- delta-molybdenum mononitride [P63mc], +2.25% biaxial strain in the (0001) plane, other dimensions held: DFT (LDA) density of states within about 0.4 eV of the Fermi level 0.393 states/eV per atom, energy relative to the unstrained cell 23.72 meV/atom, mean in-plane stress, positive in tension 16.52 GPa
- CrSb2 (chromium diantimonide) [Fdd2], -1.5% biaxial strain in the (010) plane: DFT-PBE density of states within about 0.4 eV of the Fermi level 0.331 states/eV per atom, largest spin moment on one atom 2.575 μB, energy relative to the unstrained cell 5.109 meV/atom, mean in-plane stress, positive in tension -2.394 GPa [observed: unstrained CrSb2 (marcasite/loellingite type, Pnnm): ordered moment = 1.94 μB (for Cr, 4 K, neutron diffraction)]
- W3VS7Se [P3m1], -1% biaxial strain in the (0001) plane: DFT-PBE density of states within about 0.4 eV of the Fermi level 0.171 states/eV per atom, spin polarisation near the Fermi level -24.62 %, largest spin moment on one atom 0.949 μB
- Hf2ZrNbO8 [Pmm2], -1% biaxial strain in the (001) plane: revPBE (remark: doubtful: the average over energy may be far from the value at the Fermi level itself, and can even change the other way) density of states within about 0.4 eV of the Fermi level 0.262 states/eV per atom
- Cu3In5Sn3Sb [Amm2]: DFT (LDA) density of states within about 0.4 eV of the Fermi level 0.383 states/eV per atom
- tetragonal rutile vanadium dioxide, spins alternating (101) planes: DFT (LDA) density of states within about 0.4 eV of the Fermi level 0.782 states/eV per atom, largest spin moment on one atom 0.000 μB
- TlTi5S8 [C2/m], -1.2% biaxial strain in the (001) plane: GFN1-xTB (tight binding) density of states within about 0.4 eV of the Fermi level 2.150 states/eV per atom, energy relative to the unstrained cell 1.035 meV/atom, mean in-plane stress, positive in tension -1.130 GPa
- Ni2PAsS2 [P21], +2% biaxial strain in the (001) plane: DFT-r2SCAN density of states within about 0.4 eV of the Fermi level 0.502 states/eV per atom
- TaReSi [Ima2], +1.5% biaxial strain in the (100) plane, other dimensions held: DFT-PBEsol density of states within about 0.4 eV of the Fermi level 0.495 states/eV per atom, energy relative to the unstrained cell 12.07 meV/atom, mean in-plane stress, positive in tension 8.681 GPa
- W2Ti2Se7Te [P3m1]: r2SCAN+rVV10 density of states within about 0.4 eV of the Fermi level 0.331 states/eV per atom
- spinel Mg2VO4, spins ferromagnetic: DFT (LDA) (remark: doubtful: the average over energy may be far from the value at the Fermi level itself, and can even change the other way) density of states within about 0.4 eV of the Fermi level 0.364 states/eV per atom
- W3NbS4Te4 [Pm], +2.4% biaxial strain in the (010) plane, other dimensions held: optB86b-vdW density of states within about 0.4 eV of the Fermi level 0.372 states/eV per atom
- TiTaC2 [P2/m], -1.5% uniaxial strain along [001]: DFT-PBEsol density of states within about 0.4 eV of the Fermi level 0.284 states/eV per atom, energy relative to the unstrained cell 3.685 meV/atom, uniaxial stress, positive in tension -7.345 GPa
- Sn2WMoS8 [Pmm2], -4.5% biaxial strain in the (100) plane, other dimensions held: rVV10 density of states within about 0.4 eV of the Fermi level 0.343 states/eV per atom, energy relative to the unstrained cell 29.92 meV/atom, mean in-plane stress, positive in tension -5.778 GPa
- Sb (antimony) [P4/mmm]: DFT-PBE density of states within about 0.4 eV of the Fermi level 0.542 states/eV per atom
- LuMn4Al8 [I4/mmm]: DFT-PBE density of states within about 0.4 eV of the Fermi level 0.642 states/eV per atom
- TiW2CN2 [P3m1], at 2 GPa: SCAN density of states within about 0.4 eV of the Fermi level 0.475 states/eV per atom
- Ag2Nb3S6Te [Amm2]: DFT-PBEsol density of states within about 0.4 eV of the Fermi level 0.384 states/eV per atom
- Pt3In2 [P63/mmc], -2.25% uniaxial strain along [0001]: revPBE density of states within about 0.4 eV of the Fermi level 0.199 states/eV per atom
- Sn5SSe5Te4 [P3m1], on the lattice of Pt5SSe5Te4: r2SCAN+rVV10 (remark: doubtful: the average over energy may be far from the value at the Fermi level itself, and can even change the other way) density of states within about 0.4 eV of the Fermi level 0.304 states/eV per atom
- RuCo2Ni2Si10 [I4mm], at 4 GPa: DFT-PBEsol density of states within about 0.4 eV of the Fermi level 0.278 states/eV per atom
- Ni12Sn3Sb [Pmm2]: DFT-PBEsol density of states within about 0.4 eV of the Fermi level 0.830 states/eV per atom
- Cd2SbBr [P3m1], at 2 GPa: PBE+D3(BJ) density of states within about 0.4 eV of the Fermi level 0.222 states/eV per atom
- Ti2ReMoS8 [P3m1]: PBE+D3(BJ) (remark: doubtful) density of states within about 0.4 eV of the Fermi level 0.341 states/eV per atom, spin polarisation near the Fermi level 9.19 %
- Co6Pd [P-3m1]: DFT-PBE density of states within about 0.4 eV of the Fermi level 0.926 states/eV per atom, spin polarisation near the Fermi level -53.40 %, largest spin moment on one atom 1.773 μB
- MnS2 (manganese disulfide) [Pnma], +0.8% biaxial strain in the (001) plane: DFT-PBEsol density of states within about 0.4 eV of the Fermi level 0.464 states/eV per atom, largest spin moment on one atom 2.132 μB, energy relative to the unstrained cell 0.940 meV/atom, mean in-plane stress, positive in tension 1.268 GPa [observed: unstrained MnS2 (Pa-3): ordered moment = 5 μB (for Mn, 4.2 K)]
- Sn (tin) [Fm-3m]: DFT-PBE density of states within about 0.4 eV of the Fermi level 0.545 states/eV per atom, energy relative to the β-tin structure 21.62 meV/atom
- TaSiC2 [P3m1], +1% biaxial strain in the (10-10) plane, other dimensions held: DFT-PBE density of states within about 0.4 eV of the Fermi level 0.328 states/eV per atom, energy relative to the unstrained cell 3.236 meV/atom, mean in-plane stress, positive in tension 4.733 GPa
- TiNbO4 [Pmn21]: DFT-PBE density of states within about 0.4 eV of the Fermi level 0.419 states/eV per atom
- TiTaWCo9 [P3m1], -2.4% uniaxial strain along [0001]: DFT-r2SCAN density of states within about 0.4 eV of the Fermi level 0.821 states/eV per atom, energy relative to the unstrained cell 10.33 meV/atom, uniaxial stress, positive in tension -11.97 GPa
- ZrAs2 (zirconium diarsenide) [Pnma]: rSCAN density of states within about 0.4 eV of the Fermi level 0.163 states/eV per atom
- HfZr5N6 [P-6m2], +2.25% shear strain between [0001] and [1-100]: DFT-PBE density of states within about 0.4 eV of the Fermi level 0.260 states/eV per atom